interstitial N at the Al$_3$Sc(111)/Ti-terminated TiN(111) coincidence interface, area per solute 0.87 nm², supercell with 1:4 surface cells, rotation angle 0°, in-plane strains in TiN of -3.4% and -3.4% / RPBE (remark: not checked against measurements; an idealized interface, with no sites tried inside the TiN) / minimum segregation energy over all sites, referenced to an interstitial site in bulk Al$_3$Sc (negative = attractive): -0.91 eV
interstitial N at the Σ11 (113)[1-10] symmetric tilt grain boundary in L12 Al3Sc, most stable interstitial site, one solute atom per 1.11 nm² / r2SCAN meta-GGA (remark: not checked against measurements) / segregation energy from the Al$_3$Sc lattice interior, interstitial reference site (negative = stable segregation): -0.69 eV